Computed values

rVV10 gives hexagonal La2Pd2SiAs in P-6m2 (at 2 gigapascals) a volume of 22.7 Å³/atom. vdW-DF-cx gives hexagonal Ti2CuAg3 in P-6m2 ((11-20) in-plane biaxial strain of +1.5%) a volume of 16.0 Å³/atom. HSE06 predicts that tetragonal CaAgCuSi2 in I-4m2 (at 6 gigapascals) has a volume of 16.8 Å³/atom. rev-vdW-DF2 gives V5Pd in Cmmm (at 4.5 GPa) a volume of 13.1 Å³/atom.